Calculated properties

r²SCAN run on monoclinic HfO2 in P21/c, B on Hf's site, charge -1, atom: Hf with 7 O at 2.00 to 2.30 Å and 1 B at 2.55 Å, 2.6 Å from the defect finished: Bader charge of Hf (ground state) = 2.61 e, change in the Bader charge of Hf (from the perfect crystal) = -0.04 e